gaseous NiH(acac)⁺, doublet, cation of: (acetylacetonato)hydridonickel | ωB97X-D3(BJ) | net atomic charge of nickel in the Hirshfeld scheme 0.62 e | Hirshfeld charge of the monatomic H ligand on the Ni center 0.10 e | acac ligand charge (Hirshfeld) 0.28 e | Hirshfeld spin density on Ni 0.93 | Hirshfeld spin population on the terminal H atom bonded to the central Ni -0.11 | Hirshfeld spin population on the acetylacetonato ligand 0.18
gaseous Ni(OH), name: hydroxonickel | ωB97X-D3(BJ) | net atomic charge of nickel in the Hirshfeld scheme 0.28 e | q_Hirshfeld(OH) -0.28 e | Hirshfeld spin density on Ni 0.91 | Hirshfeld spin on the coordinated OH group 0.09